First-principles data

TiN(100) surface with one Ti atom 4.2 Å below it replaced by Si / r2SCAN+rVV10 on rescaled rev-vdW-DF2 geometries (remark: the same calculation in rev-vdW-DF2 missed its lab check on pure metals; run without spin, though it may be magnetic) / substitutional formation energy E_form (Si supplied by solid silicon, Ti removed to solid titanium): 4.12 eV
single H-for-Si substitution 1.6 Å under the mixed Ni–Si termination of NiSi(010), lattice parameters b < a < c, off-centre H in the vacancy, with vacancy formation / BEEF-vdW on rescaled rev-vdW-DF2 geometries (remark: the same calculation in rev-vdW-DF2 missed its lab check on pure metals; metastable, as a structure with a displaced host atom lies lower) / substitution energy of H for Si, H from gaseous ½ H2, Si returned to solid Si: 1.45 eV / segregation energy relative to the equivalent site 5.0 Å below the surface (negative if this site is favored): -0.15 eV
Re_Ru in a-Ru80P20, site-averaged / RPBE on r2SCAN geometries (remark: not checked against measurements; a learned potential made the glass) / E_sub with μ_Re and μ_Ru set to the bulk elements: -0.11 eV
Zr on Ti's site in amorphous TiB2, mean over sites / PBEsol on r2SCAN geometries (remark: not checked against measurements; a learned potential made the glass) / E_sub with μ_Zr and μ_Ti set to the bulk elements: 0.40 eV
Nb substituting for one Rh atom at a depth of 1.2 Å in Rh(110) / r2SCAN+rVV10 on rescaled rev-vdW-DF2 geometries (remark: the same calculation in rev-vdW-DF2 missed its lab check on pure metals) / substitutional formation energy E_form (Nb supplied by solid niobium, Rh removed to solid rhodium): -2.33 eV / segregation energy relative to the equivalent site 5.2 Å below the surface (negative if this site is favored): -0.31 eV
Nb in place of one Mo atom 0.7 Å below the stepped Mo(321) surface / rev-vdW-DF2 (remark: this method missed its lab check on pure metals) / substitutional formation energy E_form (Nb supplied by solid niobium, Mo removed to solid molybdenum): -0.49 eV / segregation energy relative to the equivalent site 4.0 Å below the surface (negative if this site is favored): -0.13 eV
H in place of one Ru atom 4.6 Å below the Ru(10-10) surface, H sits at the side of the vacancy, whose formation is included / BEEF-vdW on rescaled rev-vdW-DF2 geometries (remark: the same calculation in rev-vdW-DF2 missed its lab check on pure metals) / substitution energy of H for Ru, H from gaseous ½ H2, Ru returned to solid Ru: 2.63 eV
Sn on W's site in amorphous W36Si14N50, mean over sites / RPBE on r2SCAN geometries (remark: not checked against measurements; a learned potential made the glass; the glass settled further at some sites) / E_sub with μ_Sn and μ_W set to the bulk elements: 1.57 eV
Nb_W in WSi2(112) (tetragonal, Si-terminated, site depth 5.1 Å) / r2SCAN+rVV10 on rescaled rev-vdW-DF2 geometries (remark: the same calculation in rev-vdW-DF2 missed its lab check on pure metals) / substitutional formation energy E_form (Nb supplied by solid niobium, W removed to solid tungsten): -0.30 eV
Na_Ta in a-Ta39Al14N47, site-averaged / RPBE on r2SCAN geometries (remark: not checked against measurements; a learned potential made the glass) / E_sub with μ_Na and μ_Ta set to the bulk elements: 1.35 eV
H in place of one Co atom 0.9 Å below the Co/Si-terminated CoSi(100) surface, H sits at the side of the vacancy, whose formation is included / BEEF-vdW on rescaled rev-vdW-DF2 geometries (remark: the same calculation in rev-vdW-DF2 missed its lab check on pure metals; the clean slab may be magnetic) / H-for-Co substitution energy vs. ½ H2(g) and ferromagnetic bulk Co: 1.27 eV
Pd_Si in IrSi(011) (Si termination, depth 4.5 Å), unit cell with b < a < c / BEEF-vdW on rescaled rev-vdW-DF2 geometries (remark: the same calculation in rev-vdW-DF2 missed its lab check on pure metals; a whole plane shifted sideways, so it may depend on the slab's size) / substitutional formation energy E_form (Pd supplied by solid palladium, Si removed to solid silicon): 3.12 eV
P on W's site in amorphous W36Si14N50, mean over sites / PBEsol on r2SCAN geometries (remark: not checked against measurements; a learned potential made the glass; the glass settled further at some sites) / E_sub with μ_P and μ_W set to the bulk elements: 0.57 eV
Sn substituting for one Ru atom in the top layer of the Al/Ru-terminated RuAl(110) surface / rev-vdW-DF2 (remark: this method missed its lab check on pure metals) / impurity formation energy E_form for Sn in place of Ru, relative to the elemental solids α-Sn and Ru: -1.07 eV / segregation energy relative to the equivalent site 4.2 Å below the surface (negative if this site is favored): -2.46 eV
Zr substituting for one Ni atom 3.4 Å beneath the (100) surface of ferromagnetic Ni / RPBE on rescaled rev-vdW-DF2 geometries (remark: the same calculation in rev-vdW-DF2 missed its lab check on pure metals) / reaction energy for substituting Zr for Ni, consuming solid Zr and forming ferromagnetic solid Ni: -0.88 eV / segregation energy relative to the equivalent site 5.2 Å below the surface (negative if this site is favored): 0.00 eV
Sc_Si in NiSi2(111) (Si termination, depth 3.0 Å) / RPBE on rescaled rev-vdW-DF2 geometries (remark: the same calculation in rev-vdW-DF2 missed its lab check on pure metals) / substitutional formation energy E_form (Sc supplied by solid scandium, Si removed to solid silicon): -0.77 eV / segregation energy relative to the equivalent site 4.6 Å below the surface (negative if this site is favored): -0.28 eV
Zn_Ti in a-Ti47N33O20, site-averaged / PBEsol on r2SCAN geometries (remark: not checked against measurements; a learned potential made the glass) / E_sub with μ_Zn and μ_Ti set to the bulk elements: 3.66 eV
single Cu-for-Ti substitution 0.2 Å under the mixed Si–Ti termination of Ti5Si3(0001) / BEEF-vdW on rescaled rev-vdW-DF2 geometries (remark: the same calculation in rev-vdW-DF2 missed its lab check on pure metals) / substitutional formation energy E_form (Cu supplied by solid copper, Ti removed to solid titanium): 0.59 eV / segregation energy relative to the equivalent site 5.1 Å below the surface (negative if this site is favored): -1.28 eV
S_Sc in ScSi(010) (Sc termination, depth 4.8 Å), axes c < a < b, S relaxes off the site / BEEF-vdW on rescaled rev-vdW-DF2 geometries (remark: the same calculation in rev-vdW-DF2 missed its lab check on pure metals) / substitution energy ΔE_sub (S reservoir: H2S gas minus H2, Sc reservoir: solid Sc): 2.41 eV
Sc_Ni substitutional defect 4.4 Å beneath the Ni-terminated (100) surface of δ-Ni2Si, unit cell with b < a < c / rev-vdW-DF2 (remark: this method missed its lab check on pure metals; the clean slab may be magnetic) / reaction energy for substituting Sc for Ni, consuming solid Sc and forming ferromagnetic solid Ni: 0.17 eV
Li_Hf in a-Hf41Si11N48, site-averaged / PBEsol on r2SCAN geometries (remark: not checked against measurements; a learned potential made the glass) / E_sub with μ_Li and μ_Hf set to the bulk elements: 1.60 eV
substitutional Ag at the Ni site 1.4 Å below the Al-terminated NiAl(100) surface / r2SCAN+rVV10 on rescaled rev-vdW-DF2 geometries (remark: the same calculation in rev-vdW-DF2 missed its lab check on pure metals; the clean slab may be magnetic; metastable, as a structure with a displaced host atom lies lower) / reaction energy for substituting Ag for Ni, consuming solid Ag and forming ferromagnetic solid Ni: 1.79 eV
Hf_Ni in a-Ni55W45, site-averaged / RPBE on r2SCAN geometries (remark: not checked against measurements; a learned potential made the glass) / E_sub with μ_Hf and μ_Ni set to the bulk elements: 0.33 eV
Al in place of one W atom 3.1 Å below the W(100) surface / BEEF-vdW on rescaled rev-vdW-DF2 geometries (remark: the same calculation in rev-vdW-DF2 missed its lab check on pure metals) / substitutional formation energy E_form (Al supplied by solid aluminum, W removed to solid tungsten): 0.01 eV / segregation energy relative to the equivalent site 4.6 Å below the surface (negative if this site is favored): -0.46 eV
Sc_Ti defect at a depth of 0.6 Å in Si/Ti-terminated C54-TiSi2(131), indexed with a < b < c / r2SCAN+rVV10 on rescaled rev-vdW-DF2 geometries (remark: the same calculation in rev-vdW-DF2 missed its lab check on pure metals) / substitutional formation energy E_form (Sc supplied by solid scandium, Ti removed to solid titanium): 0.26 eV / segregation energy relative to the equivalent site 4.6 Å below the surface (negative if this site is favored): -0.55 eV
Pt_Ru in a-Ru50Ta50, site-averaged / RPBE on r2SCAN geometries (remark: not checked against measurements; a learned potential made the glass; only 2 sites gave a value) / E_sub with μ_Pt and μ_Ru set to the bulk elements: -0.70 eV
substitutional Sc at the Ta site 3.3 Å below the Si-terminated TaSi2(10-12) surface / r2SCAN+rVV10 on rescaled rev-vdW-DF2 geometries (remark: the same calculation in rev-vdW-DF2 missed its lab check on pure metals) / substitutional formation energy E_form (Sc supplied by solid scandium, Ta removed to solid tantalum): 0.33 eV / segregation energy relative to the equivalent site 4.2 Å below the surface (negative if this site is favored): -0.24 eV
Sb on W's site in amorphous Ta40W35Si25, mean over sites / RPBE on r2SCAN geometries (remark: not checked against measurements; a learned potential made the glass; only 2 sites gave a value) / E_sub with μ_Sb and μ_W set to the bulk elements: 1.52 eV
one molybdenum atom incorporated on the silicon sublattice of TiSi at 0.7 Å below the Si/Ti-terminated (210) face, b < c < a setting / r2SCAN+rVV10 on rescaled rev-vdW-DF2 geometries (remark: the same calculation in rev-vdW-DF2 missed its lab check on pure metals) / substitutional formation energy E_form (Mo supplied by solid molybdenum, Si removed to solid silicon): 2.76 eV / segregation energy relative to the equivalent site 5.0 Å below the surface (negative if this site is favored): -0.24 eV
Sc substituting for one Ir atom at a depth of 1.8 Å in Ir(100) / r2SCAN+rVV10 on rescaled rev-vdW-DF2 geometries (remark: the same calculation in rev-vdW-DF2 missed its lab check on pure metals; the real surface reconstructs, unlike this one) / substitutional formation energy E_form (Sc supplied by solid scandium, Ir removed to solid iridium): -2.43 eV / segregation energy relative to the equivalent site 3.8 Å below the surface (negative if this site is favored): -0.35 eV
H_Al defect in the topmost plane of the Al-terminated (110) surface of Al3Ti, H relaxed to one side of the vacancy, including the energy of vacancy formation / rev-vdW-DF2 (remark: this method missed its lab check on pure metals) / substitution energy of H for Al, H from gaseous ½ H2, Al returned to solid Al: 0.85 eV / segregation energy relative to the equivalent site 5.4 Å below the surface (negative if this site is favored): -1.25 eV
Re_Zr in a-Ni50Zr50, site-averaged / RPBE on r2SCAN geometries (remark: not checked against measurements; a learned potential made the glass; only 2 sites gave a value) / E_sub with μ_Re and μ_Zr set to the bulk elements: 0.67 eV